Q: What does DFT-HSE06 give for ZrNiBi in F-43m?
A: The density of states within about 0.4 eV of the Fermi level is 0.512 states/eV per atom.

Task: estimate the PBEsol+D3(BJ) result for tin on the magnesium site (site 2 of 3) in hexagonal Mg7In in P-6m2 (dopant: Sn, 2.38%).
Answer: density of states within about 0.4 eV of the Fermi level 0.426 states/eV per atom

Task: estimate the SOGGA result for tetragonal LaAg2Si2 in I4/mmm.
Answer: density of states within about 0.4 eV of the Fermi level 0.274 states/eV per atom

Q: What does WC give for tungsten on the titanium site in tetragonal TiCuAl4 in I4/mmm (1 of 4 replaced)?
A: The density of states within about 0.4 eV of the Fermi level is 0.605 states/eV per atom.